DFT results

compound & system & method & remark & isotropic N-14 hyperfine coupling of the atom with the most spin (charge state +5) [MHz] \\
\hline
single oxygen vacancy with an added NH unit near the amorphous SiO$_{2}$/amorphous InGaZnO$_{4}$ heterointerface & 3.3 Å deep in a-InGaZnO$_{4}$, measured from interface 1 & HSE06 & one site in one model; the passivant doesn't stay bonded at the defect; its depth differs with its charge; this method missed its lab check & 12.2 \\